## Ca2Pt4Al3 (space group Cmce, orthorhombic)
r2SCAN results
calculated band gap: 0.00 eV

## P2S3 (space group P2_1/c, monoclinic)
HSE06 results
calculated band gap: 3.14 eV

## RuBe8Sn3Si4P16 (space group I-4, tetragonal)
HSE06 results
calculated band gap: 1.32 eV

## hexagonal SrNiO3 (space group P63/mmc)
HSE06 results
calculated band gap: 3.14 eV

## BaSrBiInO6 (space group F-43m, cubic)
B3LYP results
calculated band gap: 1.17 eV

## PrAlTeO6 (space group P-31c, trigonal)
HSE06 results
remark: 4f levels left out
calculated band gap: 5.59 eV

## VP4 (space group C2/c, monoclinic)
HSE06 results
calculated band gap: 1.03 eV

## Na2ZnS2 (space group Ibam)
HSE06 results
calculated band gap: 3.66 eV

## wurtzite-derived CdGeN2
QSGW results
calculated band gap: 3.02 eV

## Ti4Ni2As3 (space group Amm2, orthorhombic)
r2SCAN results
calculated band gap: 0.00 eV

## SrO2 (space group I4/mmm, tetragonal)
HSE06 results
calculated band gap: 4.68 eV

## NiAu(CN)4 (space group Cmcm)
r2SCAN+rVV10 results
calculated band gap: 1.13 eV

## wolframite-type InTaO4
HSE06 results
calculated band gap: 5.32 eV

## BaIn2P2 (space group P2_1/m, monoclinic)
G0W0 with spin-orbit coupling results
calculated band gap: 1.02 eV

## Ag16Ga7Al8VS32 (space group I-4, tetragonal)
r2SCANh results
calculated band gap: 2.54 eV

## Zn2Al2S5 (space group P2_1, monoclinic)
r2SCAN results
calculated band gap: 3.71 eV